[rVV10] manganese disulfide (R3̄m), freestanding sheet, 2 layers: electron work function = 5.89 eV
[hybrid DFT (HSE06)] CoAu₂Zn₅, slab model of the (100) surface, about 8 Å thick (on the ordered crystal's own axes), with Ag for the outermost Au: magnetic moment = 0.17 Bohr magnetons per atom
[r²SCAN-L] Ti₃VPdSi₃ (Pm), neutral Pd monovacancy, 32-atom cell: near-Fermi-level density of states (DOS, window half-width ≈ 0.4 eV) = 0.794 states/eV per atom
[DFT (r2SCAN)] MoNi₃ (P6₃/mmc), (101̄0) surface plane, 8.7 Å film: average distance from each atom to its closest neighbor = 2.431 Å, distance between the top and bottom atomic planes of the slab = 6.996 Å, shortest interatomic distance d_min = 2.377 Å
[optB88-vdW] GeSSe (Pmm2) (remark: doubtful: it relaxed to a cell whose proportions differ from the given one's by over 8%): formation energy per atom = -0.30 eV per atom
[PET-OMAD-S (machine-learned potential)] YScHf₂P₄ (P2/m), As incorporated on the P sublattice (next to 3 Hf, 1 Sc and 2 Y), 1 in 16: substitutional energy = 0.48 eV
[r²SCAN+SOC] Pd3Au7 (C2/m), neutral Pd vacancy (next to 10 Au and 2 Pd), 30-atom cell: near-Fermi-level density of states (DOS, window half-width ≈ 0.4 eV) = 0.360 states/eV per atom
[DFT (PBEsol)] EuMg2Sb2 (P-3m1), La substituting for Eu, 1 in 6: lattice parameter a = 4.674 Å, cell length c = 7.484 Å, average bond length at the dopant site (6 nearest neighbors) = 3.265 Å, volume change per atom = -0.072 %
[r²SCAN-L] alpha-NbPd₃, Cd incorporated on the Nb sublattice, 1 in 9: near-Fermi-level density of states (DOS, window half-width ≈ 0.4 eV) = 0.522 states/eV per atom
[DFT (r2SCAN)] TiAg₂Al (P4/mmm), (110) surface plane, 8.4 Å film: near-Fermi-level density of states (DOS, window half-width ≈ 0.2 eV) = 0.609 states/eV per atom, DOS spin polarization near EF = 31.09 %, maximum atom-resolved spin moment = 1.511 μB
[DFT (PBEsol)] Ti₂NbAl₃ (Cmmm), (100) surface plane, 9.9 Å film: electron work function = 4.10 eV
[BEEF-vdW] Ti₂NbWCu₂ (P4mm): near-Fermi-level density of states (DOS, window half-width ≈ 0.4 eV) = 0.787 states/eV per atom, alloy formation enthalpy from the P4/nmm parent compounds TiWCu and TiNbCu = 4.943 meV per atom
[DFT (LDA)] B6P2AsSb3 (P3m1), neutral B vacancy (next to 3 As and 1 Sb), 48-atom cell (remark: doubtful): net spin magnetisation per cell = 0.000 μB, maximum atom-resolved spin moment = 0.000 μB
[DFT (r2SCAN)] CsTcCl₆ (R3̄m), neutral Tc self-interstitial, 32-atom cell: near-Fermi-level density of states (DOS, window half-width ≈ 0.4 eV) = 0.969 states/eV per atom
[hybrid DFT (HSE06)] Sn₂STe (Pmc2₁), (010) surface plane, 9.2 Å film (remark: doubtful: the cells may differ in a second way, such as a distortion that only some of them made, so their differences needn't come from the stated change): surface energy per unit area = 0.18 J/m^2
[optPBE-vdW] Rh₂Pd₇ (P3̄1m), (101̄0) surface plane, 16.3 Å film (remark: doubtful: it includes the strain energy of another functional's geometry): surface energy per unit area = 1.93 J/m^2